Task: estimate the LDA result for ordered InAs₀.₂₅Sb₀.₇₅ (R3m) (remark: doubtful: it includes the strain energy of another functional's geometry).
Answer: formation energy -0.09 eV/atom

Q: What does PET-MAD-S 1.6 (machine-learned potential) give for ZrIr5P (P4/mmm)?
A: The lowest zone-center optical phonon frequency (negative if imaginary) is 89.64 cm-1.

Task: estimate the GGA-PBEsol result for GeCdSn₂SbAs₃ (Cm).
Answer: formation energy 0.07 eV/atom

Q: What does r²SCAN+D3(BJ) give for HfMo2O8 (P-3m1) (-1.2% biaxial strain in the (0001) plane) (remark: without LO-TO splitting)?
A: The highest optical phonon frequency at Γ is 1040 cm-1.

Q: What does HSE06 give for LaZr₂Ni (P4/mmm)?
A: The volume is 21.9 Å³/atom.

Q: What does GGA-PBEsol give for FeRhCu₄ (Amm2)?
A: The density is 9.637 g cm⁻³, the average nearest-neighbor distance is 2.502 Å, the cell length a is 4.174 Å, the cell length b is 7.673 Å, the cell length c is 4.443 Å and the mean bond length between the Cu site and its 12 nearest neighbours is 2.561 Å.

Task: estimate the r²SCAN result for AgCu₂PS₄ (Pmn2₁) (-0.8% isotropic strain within the (001) plane).
Answer: calculated lowest direct bandgap 1.720 eV

Task: estimate the MACE-MPA-0 (machine-learned potential) result for Ta₈NiSi₃ (P422).
Answer: volume 16.0 Å³/atom

Q: What does vdW-DF-cx give for Cd₄S₂SeTe (R3m)?
A: The calculated bandgap energy is 0.00 eV.

Q: What does r²SCAN+rVV10 give for Ti₆InSn (Pm3̄)?
A: The average DOS within approximately ±0.2 eV of the Fermi level is 1.442 states/eV per atom.

Task: estimate the MVS result for Y2SSe2 (Immm) (+3% biaxial strain in the (100) plane).
Answer: calculated bandgap energy 1.77 eV

Task: estimate the LDA (VWN) result for rhombohedral arsenic.
Answer: calculated bandgap energy 0.00 eV
In experiments on As (amorphous), the band gap is 1.18 eV (300 K).